Simulation summary

crystal, symmetry, system, theory, remark, result
Fe2Ga2S5, P-3m1, -, r²SCAN+rVV10, -, largest atomic magnetic moment 3.35 μ_B; magnetic polarization J 0.00 T
La2Ga6Al, P-3m1, -, revTPSS, -, magnetization M 0.00 μ_B/atom
Y5Ge3 (11-22), P63/mcm, -, r²SCAN+rVV10, -, E_vac − E_F 3.33 eV
Nb4AlSnC2, P-6m2, -, DFT-r2SCAN, -, average volume per atom 15.2 Å³/atom
Au2Ga2Sb, P-3m1, -, DFT-r2SCAN, -, rigidity modulus 22 GPa; Young's modulus (Y) 61 GPa
CaPbSnO3, Pnma, treated as non-magnetic, DFT-r2SCAN, -, average volume per atom 18.9 Å³/atom
Hf2Mn (111), Fd-3m, slab: large, RPBE, -, DFT-RPBE adsorption energy E_ads of N -3.30 eV
NaLi3SiO4, I4/m, "(110) surface, another cut", DFT-r2SCAN, may be polar, specific surface energy 1.28 J m-2